{"formula": "interstitially incorporated Li in amorphous ZnSnO3", "case": "charge state q = +1, arithmetic mean over cells", "xc": "PBEsol on r²SCAN geometries", "remark": "not checked against measurements; a learned potential made the glass", "migration energy barrier to a distance of 10 Å, referenced to the lowest site [eV]": 1.43}
{"formula": "interstitially incorporated K in amorphous CaMgSi2O6", "case": "charge state q = +1, arithmetic mean over cells", "xc": "PBEsol on r²SCAN geometries", "remark": "not checked against measurements; a learned potential made the glass", "migration energy barrier to a distance of 10 Å, referenced to the lowest site [eV]": 2.12}
{"formula": "extra Mo atom in organosilicate glass (SiCOH) with CH2 as a quarter of its bridges", "case": "charge state q = +1, arithmetic mean over cells", "xc": "r²SCAN+rVV10 on r²SCAN geometries", "remark": "not checked against measurements; the glass is a bond-switching model; an electronic state is unsure", "migration energy barrier to a distance of 10 Å, referenced to the lowest site [eV]": 1.10}
{"formula": "extra K atom in FSG dielectric (SiOF) (7% F)", "case": "charge state q = +1, arithmetic mean over cells", "xc": "r²SCAN+rVV10 on r²SCAN geometries", "remark": "not checked against measurements; the glass is a bond-switching model", "migration energy barrier to a distance of 10 Å, referenced to the lowest site [eV]": 0.97}
{"formula": "an extra Cu atom in porous organosilicate glass (SiCOH) with two methyl groups to three Si", "case": "charge 0, mean over cells", "xc": "HSE06 on r²SCAN geometries", "remark": "not checked against measurements; the glass is a bond-switching model", "migration energy barrier to a distance of 10 Å, referenced to the lowest site [eV]": 0.07}
{"formula": "interstitial Y impurity in hydrogenated silicon carbonitride dielectric (amorphous SiCN:H, [H] = 39 at.%)", "case": "charge state q = +1, arithmetic mean over cells", "xc": "r²SCAN", "remark": "not checked against measurements; the glass is a bond-switching model; a lower path may be missing", "migration energy barrier to a distance of 10 Å, referenced to the lowest site [eV]": 3.71}
{"formula": "interstitially incorporated Li in amorphous MgSiO3", "case": "charge state q = +1, arithmetic mean over cells", "xc": "r²SCAN+rVV10 on r²SCAN geometries", "remark": "not checked against measurements; a learned potential made the glass", "migration energy barrier to a distance of 10 Å, referenced to the lowest site [eV]": 1.49}
{"formula": "interstitial In atom in a-SiOₓ (x = 1.5)", "case": "charge state q = +1, arithmetic mean over cells", "xc": "DD-PBE0 on r²SCAN geometries", "remark": "not checked against measurements; the glass is a bond-switching model", "migration energy barrier to a distance of 10 Å, referenced to the lowest site [eV]": 1.48}
{"formula": "interstitially incorporated K in amorphous LaAlO3", "case": "charge state q = +1, arithmetic mean over cells", "xc": "r²SCAN+rVV10 on r²SCAN geometries", "remark": "not checked against measurements; a learned potential made the glass", "migration energy barrier to a distance of 10 Å, referenced to the lowest site [eV]": 2.87}
{"formula": "interstitially incorporated Al in amorphous In2O3", "case": "charge state q = +3, arithmetic mean over cells", "xc": "DD-PBE0 on r²SCAN geometries", "remark": "not checked against measurements; a learned potential made the glass", "migration energy barrier to a distance of 10 Å, referenced to the lowest site [eV]": 3.17}
{"formula": "Al interstitial in a-SiOCN with 11% H", "case": "charge state q = +1, arithmetic mean over cells", "xc": "HSE06 on r²SCAN geometries", "remark": "not checked against measurements; the glass is a bond-switching model", "migration energy barrier to a distance of 10 Å, referenced to the lowest site [eV]": 3.10}
{"formula": "an extra Al atom in amorphous Al3O3N", "case": "charge +3, mean over cells", "xc": "DD-PBE0 on r²SCAN geometries", "remark": "not checked against measurements; a learned potential made the glass; a lower path may be missing", "migration energy barrier to a distance of 10 Å, referenced to the lowest site [eV]": 2.93}
{"formula": "borosilicate glass with 4 B per 15 Si and one extra Ru atom", "case": "charge state q = 0, arithmetic mean over cells", "xc": "HSE06 on r²SCAN geometries", "remark": "not checked against measurements; the glass is a bond-switching model", "migration energy barrier to a distance of 10 Å, referenced to the lowest site [eV]": 0.98}
{"formula": "interstitially incorporated Na in amorphous LaAlO3", "case": "charge state q = +1, arithmetic mean over cells", "xc": "HSE06 on r²SCAN geometries", "remark": "not checked against measurements; a learned potential made the glass", "migration energy barrier to a distance of 10 Å, referenced to the lowest site [eV]": 1.90}
{"formula": "interstitially incorporated Ru in amorphous Ga2O3", "case": "charge state q = +3, arithmetic mean over cells", "xc": "r²SCAN", "remark": "not checked against measurements; a learned potential made the glass; a saddle is unconfirmed; a lower path may be missing", "migration energy barrier to a distance of 10 Å, referenced to the lowest site [eV]": 4.54}
{"formula": "interstitially incorporated Zn in amorphous CaMgSi2O6", "case": "charge state q = +2, arithmetic mean over cells", "xc": "r²SCAN", "remark": "not checked against measurements; a learned potential made the glass", "migration energy barrier to a distance of 10 Å, referenced to the lowest site [eV]": 2.01}